First-principles data

Within r²SCAN+U, Ni7SnB16O32 [C2] is found to have a modulus of rigidity of 87 GPa and a Young modulus of 226 GPa.